Simulation summary

IrCo2NiGe2 (P-4m2) was studied in SevenNet-l3i5 (machine-learned potential) (remark: without LO-TO splitting), where its top zone-centre optical mode equals 289 1/cm.

Li4CaZnSn2 (R-3m) was studied in MACE-MPA-0 (machine-learned potential), where its C44 equals 6.52 GPa, its ν_VRH equals 0.334, its longitudinal acoustic velocity (polycrystalline average) equals 3.250 km s⁻¹, its vt (polycrystal) equals 1.624 km s⁻¹ and its Debye temperature from elastic constants equals 200.0 K.